Computed values

At the r²SCAN+rVV10 level, tantalum iridium tetratelluride (Pmn2_1) shows a density of electronic states at εF of 0.15 per eV per atom.

At the r2SCAN level, GaSc3O6 (R-3) shows a mean Bader effective charge QB of Sc of 2.10 e, a mean Bader effective charge QB of Ga of 2.00 e and a mean Bader effective charge QB of O of -1.38 e.

According to r2SCAN, Ru2Tl2O7 pyrochlore has a formation energy from the elements of -1.04 eV atom⁻¹.

At the r²SCAN shifted to the HSE06 gap level, trimagnesium diphosphide (R-3c) shows a long-wavelength refractive index of 2.73, an ion-clamped dielectric constant of 7.43, a refractive index at a wavelength of 589 nm of 3.02, an optical anisotropy Δn in the long-wavelength limit of 0.021, a Δn at 589 nm of 0.042 and an absorption threshold for vertical transitions at α = 1 μm⁻¹ of 2.54 eV.

According to r2SCAN, MgPt6Ga (P4/mmm) has a calculated band-gap energy (incl. SOC) of 0.00 eV.

According to r2SCAN, B82-AlZr2 has an imaginary part of the dielectric constant due to interband transitions at 3 eV of 18 and an imaginary part of the dielectric constant due to interband transitions at 5 eV of 7.2.

At the r2SCAN level, K6HF5 (C2/m) shows a first-neighbor distance r(K–F) of 2.63 angstrom and a first-neighbor distance r(K–H) of 2.72 angstrom.

At the r²SCAN+rVV10 level, InSr2N (Cmcm) shows a real part of the dielectric constant at a wavelength of 633 nm of 2.9 and an ε2 at 633 nm of 11.

At the r²SCAN+rVV10 shifted to the HSE06 gap level, BiPdScSe3 (P21/m) shows a long-wavelength refractive index of 3.87, an ion-clamped dielectric constant of 15.0, a refractive index at a wavelength of 589 nm of 4.77, an optical anisotropy Δn in the long-wavelength limit of 0.263, a Δn at 589 nm of 1.296 and an absorption threshold for vertical transitions at α = 1 μm⁻¹ of 0.83 eV.

According to r²SCAN+rVV10, Ta2NiSe4S2 (C2/m) has a stiffness matrix element C46 of -3.0 GPa.

At the r²SCAN+U level, NiTi2(PO4)3 (R-3c) shows a ΔE_hull of 28 meV atom⁻¹ and a volumetric mass density of 3.35 g/cc.

At the r2SCAN level, ZnZr4N3 (P63/mmc) shows a first-neighbor distance r(Zr–N) of 2.26 angstrom and a first-neighbor distance r(Zn–Zr) of 2.93 angstrom.

According to r2SCAN, C8H8Ag2N4O5S (P-1) has a bandgap (r2SCAN, SOC not included) of 1.36 eV.

According to r²SCAN with spin–orbit coupling, Sr6Bi2Ga12O27 (R3) has a valence-band spin-splitting energy of 0.00 meV, a magnitude of the conduction-band spin splitting of 28 meV and a linear spin-splitting coefficient of the conduction band of 0.17 eV Å.

According to r²SCAN+U, Mn3Fe2Ge3O12 (Ia-3d) has a modulus of rigidity of 58.2 GPa, a Young's modulus of elasticity of 154 GPa, a Poisson's ratio ν of 0.32, a volumetric mass density of 5.14 g/cc, an incompressibility K of 145 GPa and an elastic anisotropy index Aᵁ of 0.02.

According to r²SCAN+rVV10, NpY2Rb3Te6 (C2/m) has a first-neighbor distance r(Y–Te) of 3.10 angstrom, a first-neighbor distance r(Np–Te) of 3.17 angstrom and a first-neighbor distance r(Rb–Te) of 3.58 angstrom.

According to r2SCAN, GaCr4C2S (P-6m2) has a density of electronic states at εF of 0.24 per eV per atom.

According to r2SCAN, Ru5TaSc4 (P4/mmm) has an imaginary part of the dielectric constant due to interband transitions at 0.5 eV of 36, an imaginary part of the dielectric constant due to interband transitions at 0.75 eV of 18, an imaginary part of the dielectric constant due to interband transitions at 1 eV of 10, an imaginary part of the dielectric constant due to interband transitions at 1.25 eV of 9.9, an imaginary part of the dielectric constant due to interband transitions at 1.5 eV of 15 and an imaginary part of the dielectric constant due to interband transitions at 2 eV of 17.

According to r2SCAN, PtGaGe (F-43m) has a first-neighbor distance r(Pt–Ga) of 2.58 angstrom and a first-neighbor distance r(Pt–Ge) of 2.58 angstrom.

At the r2SCAN level, Pt3Mg3Y2La (Amm2) shows an imaginary part of the dielectric constant due to interband transitions at 0.5 eV of 82, an imaginary part of the dielectric constant due to interband transitions at 0.75 eV of 53, an imaginary part of the dielectric constant due to interband transitions at 1 eV of 42, an imaginary part of the dielectric constant due to interband transitions at 1.25 eV of 25, an imaginary part of the dielectric constant due to interband transitions at 1.5 eV of 15 and an imaginary part of the dielectric constant due to interband transitions at 2 eV of 19.

At the r2SCAN level, Sc3Rh2In3 (P-62m) shows an occupation n_3d per Sc atom of 1.8, an occupied Sc 3d band center relative to the Fermi level of -1.99 eV, an occupation n_4d per Rh atom of 8.5, an occupied Rh 4d band center relative to the Fermi level of -2.42 eV, an occupation n_5s per In atom of 1.1 and an occupied In 5s band center relative to the Fermi level of -5.86 eV.

According to r²SCAN+U, NpCdKBr6 (P-31c) has a formation energy from the elements of -1.66 eV atom⁻¹.

At the r2SCAN level, Au4MgCa2Si3 (P-4m2) shows a mean Bader atomic volume of calcium of 13.9 Å3, a mean Bader atomic volume of magnesium of 6.1 Å3, a mean Bader atomic volume of gold of 27.4 Å3 and a mean Bader atomic volume of silicon of 17.3 Å3.

At the r²SCAN+rVV10 level, C10H10N4 (P-1) shows a band-gap shift per unit pressure of -98.1 meV/GPa, a calculated ∂Eg/∂(ln V) of 1.24 eV, a calculated direct band gap deformation potential ∂Eg,dir/∂ln V of 1.12 eV and an incompressibility K of 12.6 GPa.